First-principles data

non-crystalline InGaZnO₄, O atom (bonded to 1 In, 1 Ga and 1 Zn; 2.46 Å from the defect) at an O vacancy holding one H (charge +1; as H on metal; the missing O was bonded to 2 Ga and 1 Zn; nearest metals Zn at 2.2 Å, Ga at 2.2 Å, Ga at 2.4 Å, Zn at 2.8 Å and Ga at 3.2 Å); HSE06 on r2SCAN geometries (remark: such values missed their lab check; a learned potential made the glass); quadrupole coupling C_Q of ¹⁷O 5.57 MHz